Y2IrSi (Amm2), +2% uniaxial strain along [001] / GGA-PBEsol / DOS within ~0.2 eV of EF 0.692 states/eV per atom / Fermi-surface average of vF 2.988 10⁵ m/s / energy difference ΔE with respect to the unstrained lattice 1.911 meV atom⁻¹ / uniaxial stress σ (positive in tension) 1.478 GPa
L12 Pd3Ti (Pm-3m), under biaxial strain of +1.5% in the (111) plane, other dimensions fixed / r²SCAN (remark: doubtful: the average over energy may be far from the value at the Fermi level itself, and can even change the other way) / DOS within ~0.2 eV of EF 0.558 states/eV per atom
orthorhombic CHfNZr (Pmn21) / HSE / DOS within ~0.2 eV of EF 0.164 states/eV per atom
monoclinic CNbSe2Ta (C2/m) / LDA / DOS within ~0.2 eV of EF 0.191 states/eV per atom
In3Te4 (R-3m) / SCAN+rVV10 / DOS within ~0.2 eV of EF 0.211 states/eV per atom
rock-salt niobium carbide, under uniaxial strain of +2.25% in the [111] direction, other dimensions fixed / r²SCAN / DOS within ~0.2 eV of EF 0.363 states/eV per atom / Fermi-surface average of vF 8.198 10⁵ m/s / energy difference ΔE with respect to the unstrained lattice 9.175 meV atom⁻¹ / uniaxial stress σ (positive in tension) 11.78 GPa
orthorhombic AgPtY (Cmcm) / optB88-vdW / DOS within ~0.2 eV of EF 0.422 states/eV per atom
orthorhombic CoMo4Nb (Cmm2), under biaxial strain of +0.8% in the (001) plane / LDA / DOS within ~0.2 eV of EF 0.779 states/eV per atom
tetragonal AgAuC2Ir2Lu4 (I4/mmm), [100], [001] shear strain component = +3.38% / r2SCAN+SOC / DOS within ~0.2 eV of EF 0.248 states/eV per atom
tetragonal Al3P5Sb2 (I-4m2), under 3 GPa / LDA / DOS within ~0.2 eV of EF 0.149 states/eV per atom
orthorhombic MoTa7 (Cmmm), under biaxial strain of -0.8% in the (010) plane / optPBE-vdW / DOS within ~0.2 eV of EF 1.223 states/eV per atom / energy difference ΔE with respect to the unstrained lattice 1.812 meV atom⁻¹ / ⟨σ∥⟩ (tension positive) -2.085 GPa
SrCoSi (P4/nmm) / GGA-PBEsol / DOS within ~0.2 eV of EF 0.577 states/eV per atom / Hill shear modulus 31.30 GPa / E_VRH 74.90 GPa / elastic stiffness coefficient c11 127.9 GPa / elastic stiffness coefficient c12 29.55 GPa / elastic stiffness coefficient c13 20.65 GPa
hcp titanium, under biaxial strain of -2.4% in the (10-10) plane / LDA (VWN) / DOS within ~0.2 eV of EF 1.268 states/eV per atom / Fermi-surface average of vF 2.510 10⁵ m/s
tetragonal Ir2VZn (P4/mmm) / HSE03 / DOS within ~0.2 eV of EF 0.585 states/eV per atom / Fermi-surface average of vF 5.642 10⁵ m/s
AlPt3 (Pm-3m) / r2SCAN+D3(BJ) / DOS within ~0.2 eV of EF 0.637 states/eV per atom / Fermi-surface average of vF 4.065 10⁵ m/s
trigonal ordered PtSe1.5Te0.5 (P3m1) / r2SCAN+rVV10 / DOS within ~0.2 eV of EF 0.260 states/eV per atom
monoclinic SeTeW (C2/m), under biaxial strain of -1% in the (100) plane / rVV10 / DOS within ~0.2 eV of EF 0.270 states/eV per atom / energy difference ΔE with respect to the unstrained lattice 2.815 meV atom⁻¹ / ⟨σ∥⟩ (tension positive) -1.761 GPa
monoclinic Ca2HfNbSb4 (P2/m) / rVV10 / DOS within ~0.2 eV of EF 0.592 states/eV per atom
BaMn2SbAs (I4mm) / GGA-PBEsol (remark: not the ground state) / DOS within ~0.2 eV of EF 0.689 states/eV per atom / spin polarisation of the electronic states near the Fermi level -16.97 % / maximum site-projected spin moment 2.125 μ_B
purple plague (AuAl2), under biaxial strain of +2.4% in the (001) plane / r2SCAN+SOC / DOS within ~0.2 eV of EF 0.286 states/eV per atom / Fermi-surface average of vF 10.55 10⁵ m/s
Ag4CuGaAs (P4/mmm) / r2SCAN+SOC / DOS within ~0.2 eV of EF 0.328 states/eV per atom
cubic ordered W0.375Mo0.625 (Im-3m) / r²SCAN / DOS within ~0.2 eV of EF 0.501 states/eV per atom / Hill shear modulus 144.3 GPa / E_VRH 371.8 GPa / elastic stiffness coefficient c11 523.1 GPa / elastic stiffness coefficient c12 176.8 GPa / elastic stiffness coefficient c44 127.8 GPa
rhombohedral CaGa3LiRu (R3m), under biaxial strain of +0.75% in the (0001) plane / r2SCAN+SOC / DOS within ~0.2 eV of EF 0.586 states/eV per atom / energy difference ΔE with respect to the unstrained lattice 0.891 meV atom⁻¹ / ⟨σ∥⟩ (tension positive) 1.065 GPa
Ni2SnSb (P-6m2) / r2SCAN+rVV10 / DOS within ~0.2 eV of EF 0.467 states/eV per atom / Fermi-surface average of vF 6.878 10⁵ m/s
cubic Cu7Te (Fm-3m), in the Pd7Te lattice / LDA / DOS within ~0.2 eV of EF 0.368 states/eV per atom
trigonal AsB4N2P (P3m1), [11-20], [0001] shear strain component = +1.5% / MS-B86bl / DOS within ~0.2 eV of EF 0.050 states/eV per atom / energy difference ΔE with respect to the unstrained lattice 0.991 meV atom⁻¹ / stress in shear 2.215 GPa
Li3IrO4 (Cmmm) / LDA (remark: not the ground state) / DOS within ~0.2 eV of EF 0.449 states/eV per atom / spin polarisation of the electronic states near the Fermi level 4.76 % / maximum site-projected spin moment 0.669 μ_B
trigonal As2LaMgNi2 (P-3m1) / TM / DOS within ~0.2 eV of EF 0.483 states/eV per atom
orthorhombic iridium monoboride (Cmcm) / LDA / DOS within ~0.2 eV of EF 0.197 states/eV per atom / Fermi-surface average of vF 5.919 10⁵ m/s
cubic Ni4PdSc (F-43m), uniaxial strain ε = -3% along [110] / GGA-PBEsol / DOS within ~0.2 eV of EF 1.133 states/eV per atom / energy difference ΔE with respect to the unstrained lattice 8.920 meV atom⁻¹ / uniaxial stress σ (positive in tension) -7.881 GPa
CoCN2 (P63/mmc) / HSE / DOS within ~0.2 eV of EF 0.272 states/eV per atom
Ta2Pd (Fmmm) / GGA-PBEsol / DOS within ~0.2 eV of EF 0.742 states/eV per atom / Fermi-surface average of vF 4.571 10⁵ m/s / Hill shear modulus 67.20 GPa / E_VRH 182.9 GPa / Drude plasma energy ħω_p averaged over directions 5.776 eV / directionally averaged resistivity–mean free path product 8.346 10⁻¹⁶ Ω m²